Computed values

At the PBEsol level, SrNiGa2 (space group Cmcm, No. 63) shows an average DOS within approximately ±0.2 eV of the Fermi level of 0.602 states/eV per atom.

According to LDA, BaMg2Ge2 (space group I4/mmm, No. 139) has an average DOS within approximately ±0.2 eV of the Fermi level of 0.362 states/eV per atom.

At the optB88-vdW level, MgPtNiIn (space group F-43m) (+2% uniaxial strain along [111], other dimensions held) shows an average DOS within approximately ±0.2 eV of the Fermi level of 0.536 states/eV per atom, a mean magnitude of the group velocity on the Fermi surface of 6.537 10⁵ m/s, an energy relative to the unstrained structure of 4.100 meV atom⁻¹ and a uniaxial normal stress (compression negative) of 3.859 GPa.

At the PBEsol level, MnNi2Al5 (space group I4/mmm, No. 139) shows an average DOS within approximately ±0.2 eV of the Fermi level of 0.333 states/eV per atom, a spin polarisation near the Fermi level of -6.62 %, a maximum atom-resolved spin moment of 2.348 μB, a MAE per atom (> 0 for easy axis) of 0.004 meV atom⁻¹, a magnetocrystalline anisotropy energy density (positive for an easy axis) of 0.051 MJ/m³ and an orbital magnetic moment μ_L of the most magnetic species of 0.013 μB.

According to SCAN, Sn5Pb3Si2 (space group Imm2, No. 44) ((010) biaxial strain, ε_∥ = -4.5%, ε_⊥ = 0) has an average DOS within approximately ±0.2 eV of the Fermi level of 0.099 states/eV per atom, an energy relative to the unstrained structure of 47.52 meV atom⁻¹ and a mean in-plane stress (negative in compression) of -5.517 GPa.

According to revTPSS, Ba2SrScO6 (space group Fm-3m) has an average DOS within approximately ±0.2 eV of the Fermi level of 1.599 states/eV per atom.

According to r2SCAN, ZnHgSb (space group P6_3mc, No. 186) (remark: doubtful) has an average DOS within approximately ±0.2 eV of the Fermi level of 0.434 states/eV per atom.

At the LDA level, MoW3 (space group Cmcm, No. 63) shows an average DOS within approximately ±0.2 eV of the Fermi level of 0.534 states/eV per atom.

At the HSE06+D3(BJ) level, 1T-VS2 (space group P-3m1) (at 4.5 GPa) shows an average DOS within approximately ±0.2 eV of the Fermi level of 0.474 states/eV per atom and a mean magnitude of the group velocity on the Fermi surface of 5.808 10⁵ m/s.

At the optB88-vdW level, Si3Sn (space group Fm-3m) shows an average DOS within approximately ±0.2 eV of the Fermi level of 0.539 states/eV per atom and a mean magnitude of the group velocity on the Fermi surface of 12.77 10⁵ m/s.

At the PBEsol level, Ag2CuIn4 (space group C2/m, No. 12) (at 3 gigapascals) shows an average DOS within approximately ±0.2 eV of the Fermi level of 0.349 states/eV per atom.

At the PBEsol level, VRe7 (space group P4/mmm, No. 123) shows an average DOS within approximately ±0.2 eV of the Fermi level of 0.897 states/eV per atom, a G_VRH of 127.6 GPa, a polycrystalline Young's modulus (Hill) of 342.9 GPa, an elastic tensor component C11 of 566.5 GPa, an elastic tensor component C12 of 217.7 GPa and an elastic tensor component C13 of 316.5 GPa.

At the PBEsol level, Co3Ir2Si5 (space group C2/m, No. 12) (uniaxial strain ∥ [100]: +1.6%, transverse dimensions constant) shows an average DOS within approximately ±0.2 eV of the Fermi level of 0.531 states/eV per atom, an energy relative to the unstrained structure of 2.491 meV atom⁻¹ and a uniaxial normal stress (compression negative) of 4.165 GPa.

According to v2-sregTM, LaIrAs (space group I4_1md, No. 109) (-1.5% axial strain in the [100] direction) (remark: doubtful: the average over energy may be far from the value at the Fermi level itself, and can even change the other way) has an average DOS within approximately ±0.2 eV of the Fermi level of 0.554 states/eV per atom.

According to rev-vdW-DF2, 1T-titanium diselenide has an average DOS within approximately ±0.2 eV of the Fermi level of 0.335 states/eV per atom and a mean magnitude of the group velocity on the Fermi surface of 3.755 10⁵ m/s.

According to HSE06, ScPdCu3Ni (space group R3m, No. 160) (+1.5% biaxial strain parallel to (0001)) has an average DOS within approximately ±0.2 eV of the Fermi level of 0.317 states/eV per atom.